Computed values

According to PBEsol+D3(BJ), Ga4P3As (space group P3m1) (+1% biaxial strain in the (11-20) plane, other dimensions held) has a strain energy per atom of 2.699 meV per atom and an average in-plane stress (σxx + σyy)/2 (tensile > 0) of 2.055 GPa.